[GGA-PBEsol] BaAuZn₂Si (space group No. 107): N(E) within ~0.2 eV of EF = 0.369 states/eV per atom, VRH shear modulus G = 34.26 GPa, VRH-averaged elastic modulus E = 88.91 GPa, single-crystal elastic constant C11 = 122.3 GPa, single-crystal elastic constant C12 = 34.14 GPa, single-crystal elastic constant C13 = 60.30 GPa
[r²SCAN+D3(BJ)-ATM] Na₆OTe₂ (space group No. 164) (remark: without LO-TO splitting): ω_max(Γ) = 385 cm⁻¹
[GGA-PBEsol] Ta₂Nb₃TiC₆ (space group No. 156): intrinsic resistivity at 300 K = 19.7 μΩ-cm
[PET-OMat-S (machine-learned potential)] CSi₃ (space group No. 187), +0.75% biaxial strain in the (0001) plane: V/N = 14.9 Å^3/atom
[HSE06+D3(BJ)] Te2Se (space group R3m), at 1.5 GPa: calculated band gap = 0.56 eV
[BLYP] La₂PtAgZn₄ (space group No. 38): N(E) within ~0.2 eV of EF = 0.688 states/eV per atom
[N12] LuNbSe4 (space group C2/c): N(E) within ~0.4 eV of EF = 0.178 states/eV per atom
[PET-OMat-S (machine-learned potential)] NbSi2C3 (space group Imm2): V/N = 11.7 Å^3/atom